{"formula": "initially bare Si(111), with adatoms and rest atoms (2×2), after adsorbing 3.9 Cl per nm²", "case": "removal of one surface atom as SiCl(g), 1.53 nm² cell", "xc": "r2SCAN+rVV10", "remark": "not checked against measurements; an upper bound", "ΔE_removal at the most favorable site found, with any ligands drawn from the surface [eV]": 4.38}
{"formula": "I/Ir(100) with 0.9 I atoms nm⁻² adsorbed on the originally clean surface", "case": "removal of one surface atom as Ir(g), cell area 1.18 nm²", "xc": "r2SCAN+rVV10", "remark": "not checked against measurements; an upper bound", "ΔE_removal at the most favorable site found, with any ligands drawn from the surface [eV]": 8.11}
{"formula": "Cl-substituted H/4H-SiC(0001) (one H atop each outermost Si, 6.1 H per nm² replaced)", "case": "removal of one surface atom as CCl4(g), cell area 0.98 nm²", "xc": "rev-vdW-DF2//r2SCAN+rVV10", "remark": "not checked against measurements; an upper bound; on the hexagonally stacked one of this polytype's two terraces", "ΔE_removal at the most favorable site found, with any ligands drawn from the surface [eV]": 14.46}
{"formula": "Ge(100)-(2×1), with one H on each dimer atom, after replacing 1.6 H per nm² by Br", "case": "removal of one surface atom as GeBr(g), 1.28 nm² cell", "xc": "rev-vdW-DF2//r2SCAN+rVV10", "remark": "not checked against measurements; an upper bound", "ΔE_removal at the most favorable site found, with any ligands drawn from the surface [eV]": 4.47}